Simulation summary

According to r2SCAN+rVV10, atomic F adsorbed on hydroxylated monoclinic HfO2(-111), with 2.3 terminal OH and 2.3 bridging OH per nm² (0.76 adsorbates per nm²) has a net Bader charge on the adsorbate of -0.77 e, a vacuum level shift on adsorption of -0.07 eV and a magnitude of the adsorbate's Hirshfeld spin moment of 0.00 μB.